DFT results

We ran rev-vdW-DF2 on In [Pm-3m] and found that its density of states within about 0.2 eV of the Fermi energy is 0.565 states/eV per atom and its mean Fermi velocity ⟨v_F⟩ is 12.96 10⁵ m/s. We ran PBE on NbMnSi [P-62m] and found that its density of states within about 0.2 eV of the Fermi energy is 0.698 states/eV per atom, its electron spin polarization in an energy window around E_F is 38.10 % and its largest on-site spin moment is 0.769 Bohr magnetons. When a sheet of NbSe2 (+1.2% biaxial strain in its plane) is calculated with PBE, the density of states within about 0.2 eV of the Fermi energy is 0.936 states/eV per atom, the strain-induced change in total energy is 3.357 meV/atom and the mean in-plane 2D stress (positive = tensile) is 1.379 N/m. We ran LAK on BaLaSn2O6 [R32] and found that its density of states within about 0.2 eV of the Fermi energy is 0.101 states/eV per atom. We ran WC on Sr2ZrNbO6 [P4/mmm] and found that its density of states within about 0.2 eV of the Fermi energy is 0.252 states/eV per atom. When TiTa2N3 [I4/mmm] is calculated with PBEsol, the density of states within about 0.2 eV of the Fermi energy is 0.426 states/eV per atom, the G_VRH is 160.9 GPa, the Hill Young's modulus E_H is 415.9 GPa, the C11 is 552.5 GPa, the C12 is 332.3 GPa and the C13 is 133.2 GPa. We ran r2SCAN on NbSiC2 [P6_3mc] (pressurized to 10 GPa) and found that its density of states within about 0.2 eV of the Fermi energy is 0.373 states/eV per atom. When TaMo3 [P4/mmm] (with the lattice vectors of WMo3) is calculated with PBE, the density of states within about 0.2 eV of the Fermi energy is 0.486 states/eV per atom. We ran r2SCAN on an ultrathin sheet of TiGePTe2 (biaxial strain ε_∥ = +1%) and found that its density of states within about 0.2 eV of the Fermi energy is 0.360 states/eV per atom. We ran PBEsol on Ni3Cu3Sn2 [Pm] (+2% uniaxial strain along [100], other dimensions held) and found that its density of states within about 0.2 eV of the Fermi energy is 0.514 states/eV per atom, its strain-induced change in total energy is 3.247 meV/atom and its longitudinal stress in uniaxial tension (+) or compression (−) is 3.831 GPa. We ran MS2 on LiNiGa [P-62m] and found that its density of states within about 0.2 eV of the Fermi energy is 0.354 states/eV per atom. We ran RPBE on MgTaOs2C4 [P4mm] and found that its density of states within about 0.2 eV of the Fermi energy is 0.300 states/eV per atom. When NiAs-type NiSe (+2% (11-20) biaxial strain) is calculated with vdW-DF-cx, the density of states within about 0.2 eV of the Fermi energy is 0.664 states/eV per atom, the strain-induced change in total energy is 4.425 meV/atom and the ⟨σ_∥⟩ (tension positive) is 2.429 GPa. We ran PW91 on TlInSSe [P4/mmm] (+3.6% (100) biaxial strain) and found that its density of states within about 0.2 eV of the Fermi energy is 0.552 states/eV per atom, its mean Fermi velocity ⟨v_F⟩ is 6.645 10⁵ m/s, its strain-induced change in total energy is 14.60 meV/atom and its ⟨σ_∥⟩ (tension positive) is 2.408 GPa. We ran PBEsol+D3(BJ) on In2GaAlSe6 [R3] (remark: doubtful: the k-mesh, or the interpolation on it, may be too coarse) and found that its density of states within about 0.2 eV of the Fermi energy is 0.019 states/eV per atom. When SrZrFe4 [F-43m] (spin-paired calculation) is calculated with PBE (remark: doubtful), the density of states within about 0.2 eV of the Fermi energy is 2.255 states/eV per atom and the energy difference E − E(FM start) is 278.9 meV per Fe atom.